First-principles data

NaMgBi in F-43m; HSE06; calculated smallest direct gap: 0.579 eV
Ga3AlAs2Sb2 in R3m, -1% uniaxial strain along [1-100]; PBEsol; volume: 25.6 Å³/atom